First-principles data

| formula | theory | remark | calculated band gap including tail states [eV] |
|---|---|---|---|
| amorphous Ga_5Zn_1O_x | G0W0@r2SCAN | a learned potential made the glass; larger cells give narrower gaps | 4.17 |
| amorphous InGaZnO4 of low density (5.24 g/cm³) | HSE06 | a learned potential made the glass; this method's gaps are too narrow, to judge by measurements; larger cells give narrower gaps | 2.52 |
| amorphous Ga-Zn oxide (Ga:Zn = 1:5) | DD-PBE0 | a learned potential made the glass; larger cells give narrower gaps | 3.59 |
| amorphous oxide of indium, tin and zinc, metal atomic ratio 1:1:1 | HISS | a learned potential made the glass; not checked against measurements; larger cells give narrower gaps | 3.01 |